{"compound": "hexagonal YScPt2", "space_group": "P6_3/mmc", "method": "r²SCAN", "volume [Å³ per atom]": 20.3}
{"compound": "orthorhombic LiSr2AlO4", "space_group": "Cmc2_1", "method": "GGA-PBE", "volume [Å³ per atom]": 13.9}
{"compound": "tetragonal SrEuSi4", "space_group": "I-4m2", "method": "r²SCAN", "volume [Å³ per atom]": 21.8}
{"compound": "Cr2GaN MAX phase", "method": "GGA-PBEsol", "volume [Å³ per atom]": 10.9}